Simulation summary

| Formula | Space group | Case | Theory | Remark | Result |
|---|---|---|---|---|---|
| ordered In0.5Ga0.5Te | R-3m, no. 166 | - | DFT (PBEsol) | - | lattice constant a 4.209 Å; lattice constant c 20.83 Å; density 6.855 g/cm³; mean distance to the nearest neighbour 2.963 Å; shortest distance between two atoms 2.938 Å |
| ordered InGa0.5Al0.5S3 | R3, no. 146 | - | DFT (PBEsol) | - | lattice constant a 6.305 Å; lattice constant c 17.12 Å |
| ordered Ga0.5Al0.5Sb | R3m, no. 160 | (11-20) slab, slab thickness = 13.2 Å | r2SCAN meta-GGA | - | electron affinity 4.0 eV |
| ordered InP0.5As0.5 | R-3m, no. 166 | - | MS2 | - | density of states within about 0.2 eV of the Fermi level 0.505 states/eV per atom; mean Fermi velocity 6.830 10⁵ m/s |
| TiGeO4 | I41/a | (001) surface, 10.2 Å film | DFT (PBEsol) | - | mean distance to the nearest neighbour 1.835 Å; distance between the film's outermost nuclei 9.544 Å; shortest distance between two atoms 1.777 Å |
| ordered W0.25Mo0.75N | P-3m1, no. 164 | neutral molybdenum vacancy (site 2 of 2), relative to the pure elements, supercell of 32 atoms | r2SCAN meta-GGA | doubtful: it includes the strain energy of another functional's geometry | formation energy 0.0 eV |
| Hf3ZrS4Se4 | P3m1 | - | PBE+D3(BJ) | - | hole mass (harmonic mean over directions) 0.291 m_e |
| Ga3AsSb2 | P3m1 | Sn substituting for Sb (site 1 of 2), under +3% of biaxial strain in the (0001) plane ({111} on the underlying cubic axes), 1 in 8 | DFT-LDA | - | density of states within about 0.4 eV of the Fermi level 0.148 states/eV per atom |